Q: What does DFT (PBE) give for a neutral H interstitial in ZrTi2N3 in P-3m1 (24-atom cell)?
A: The largest displacement magnitude among host-lattice atoms is 0.104 Å.

Task: estimate the DFT (PBEsol) result for the neutral v_P defect in cubic In₄AsP₃ in P4̄3m, No. 215 (32-atom simulation cell) (remark: doubtful).
Answer: net spin magnetisation per cell 0.250 μB and largest local spin magnetic moment μ_spin 0.013 μB

Task: estimate the DFT (PBE) result for a neutral Sc vacancy (site 2 of 2) in YSc2InN4 in I-4m2 (32-atom cell, from the pure elements).
Answer: E_f 8.6 eV

Q: What does DFT (PBE) give for the (001) surface of orthorhombic Ta₂ZrSi₆ in C222, No. 21 (film 20.1 angstroms in thickness)?
A: The E_surf is 2.3 J/m^2.